Task: estimate the DFT (r2SCAN) result for MgAu2Al3 (Pmc21).
Answer: N_5d(EF) of Au in states/(eV·Au atom) 0.064 and N_3p(EF) of Al in states/(eV·Al atom) 0.27

Task: estimate the DFT (r2SCAN) result for YPtGe (Pnma).
Answer: N_4d(EF) of Y in states/(eV·Y atom) 0.47, N_5d(EF) of Pt in states/(eV·Pt atom) 0.23, N_4s(EF) of Ge in states/(eV·Ge atom) 0.024 and N_4p(EF) of Ge in states/(eV·Ge atom) 0.36

Task: estimate the DFT (r2SCAN) result for Sc3Mg7 (C2/m).
Answer: N_3d(EF) of Sc in states/(eV·Sc atom) 1.52

Q: What does DFT (r2SCAN) give for Ti3WRh2 (P4/mmm)?
A: The N_3d(EF) of Ti in states/(eV·Ti atom) is 0.56, the N_5d(EF) of W in states/(eV·W atom) is 0.62 and the N_4d(EF) of Rh in states/(eV·Rh atom) is 0.40.

Task: estimate the DFT (r2SCAN) result for Ti₆WAl₅ (Cmmm).
Answer: N_3d(EF) of Ti in states/(eV·Ti atom) 1.33, N_5d(EF) of W in states/(eV·W atom) 0.50 and N_3p(EF) of Al in states/(eV·Al atom) 0.22

Task: estimate the DFT (r2SCAN) result for La₂Ni₄Sn₃Sb (P4̄m2).
Answer: N_5d(EF) of La in states/(eV·La atom) 0.71, N_4f(EF) of La in states/(eV·La atom) 0.090, N_3d(EF) of Ni in states/(eV·Ni atom) 0.58, N_5s(EF) of Sn in states/(eV·Sn atom) 0.046, N_5p(EF) of Sn in states/(eV·Sn atom) 0.38 and N_5s(EF) of Sb in states/(eV·Sb atom) 0.054

Q: What does r²SCAN+rVV10 give for RbAg₂OsBr₈ (P1̄)?
A: The N_4d(EF) of Ag in states/(eV·Ag atom) is 0.33, the N_5d(EF) of Os in states/(eV·Os atom) is 0.93 and the N_4p(EF) of Br in states/(eV·Br atom) is 0.29.

Q: What does DFT (r2SCAN) give for HfRhPdCu (F4̄3m)?
A: The N_5d(EF) of Hf in states/(eV·Hf atom) is 0.66, the N_4d(EF) of Rh in states/(eV·Rh atom) is 0.37, the N_4d(EF) of Pd in states/(eV·Pd atom) is 0.24 and the N_3d(EF) of Cu in states/(eV·Cu atom) is 0.097.

Task: estimate the DFT (r2SCAN) result for BaRu₂Ga₃ (Cmcm).
Answer: N_5d(EF) of Ba in states/(eV·Ba atom) 0.42, N_4d(EF) of Ru in states/(eV·Ru atom) 0.91, N_4s(EF) of Ga in states/(eV·Ga atom) 0.022 and N_4p(EF) of Ga in states/(eV·Ga atom) 0.26

Q: What does DFT (r2SCAN) give for Ni₈PtP₂ (Cm)?
A: The N_3d(EF) of Ni in states/(eV·Ni atom) is 0.79, the N_5d(EF) of Pt in states/(eV·Pt atom) is 1.06 and the N_3p(EF) of P in states/(eV·P atom) is 0.24.

Task: estimate the DFT (r2SCAN) result for Sr₂AlO₄ (I4/mmm).
Answer: N_4d(EF) of Sr in states/(eV·Sr atom) 0.041, N_3p(EF) of Al in states/(eV·Al atom) 0.004 and N_2p(EF) of O in states/(eV·O atom) 0.53

Task: estimate the DFT (r2SCAN) result for Mg₃Pt₂Ge₃ (Cmcm).
Answer: N_5d(EF) of Pt in states/(eV·Pt atom) 0.22, N_4s(EF) of Ge in states/(eV·Ge atom) 0.037 and N_4p(EF) of Ge in states/(eV·Ge atom) 0.42